First-principles data

[mBJ] Bi₂BaO₆ (P3̄1m): calculated mBJ band gap = 2.75 eV; vs observed: optical gap 2.6 eV (diffuse reflectance)
[GGA-PBEsol] umangite (Cu₃Se₂): rigidity modulus = 23 GPa, Young modulus = 63 GPa
[a learned potential, quasi-harmonic to first order, on a structure that the potential relaxed and DFT didn't] Pt₃Ta (Pmmn): thermal expansion coefficient along the c axis at room temperature from a machine-learned potential = 8.4 ×10⁻⁶ K⁻¹
[r²SCAN] V₃AlO₉ (C2/c): heat of formation = -2.65 eV per atom
[the RPA on formation and cohesion (on r²SCAN's orbitals)] Be₂Si₂AsP₃ (C2): RPA cohesive energy = 3.96 eV per atom, formation energy in the random phase approximation = -0.44 eV per atom
[r²SCAN] Y3Ni2Ga7 (Cmmm), (131) surface, no spin: work function φ = 3.86 eV
[the RPA on formation and cohesion (on r²SCAN's orbitals)] stibnite Sb2S3 (Pnma): RPA cohesive energy = 3.04 eV per atom, formation energy in the random phase approximation = -0.31 eV per atom; vs observed: cohesive energy 3.12 eV per atom (heats of formation), formation enthalpy -158 kJ/mol (orthorhombic)
[r²SCAN] wurtzite GaAs (P63mc): density ρ = 5.28 g/cm3, energy above the convex hull of competing phases = 11 meV per atom, atomization energy per atom = 3.30 eV per atom; vs observed: GaAs (cubic, F-43m): density 5.32 g/cm³ (298 K); GaAs (zincblende, F-43m): cohesive energy 3.25 eV per atom